Simulation summary

| Formula | Space group | System | Theory | Real part of the refractive index at 2000 nm (provided the direct gap exceeds the photon energy) | Optical birefringence at λ = 2000 nm (provided ħω is below the direct bandgap) |
|---|---|---|---|---|---|
| Pd3SeS3Cl2 | Cm | gap: HSE06, wavelength: 2000, thickness: 500 | r2SCAN+rVV10 with independent particles and HSE06's gap, at 2000 nm | 3.18 | 0.601 |